DFT results

formula & space group & theory & cohesive energy by AFQMC [eV per atom] & share of the cohesive energy that comes from correlation [%] \\
\hline
copper zinc aluminum telluride (CuZn2AlTe4) & I-42m, tetragonal & AFQMC on cohesion (with the RPA's size correction) & 2.96 & 46 \\